First-principles data

## FeCa3O4 (space group Pm-3m, no. 221)
AM05 results
remark: doubtful: it includes the strain energy of another functional's geometry
energy of mixing from CaO and FeO in the Fm-3m structure: 96.51 meV/atom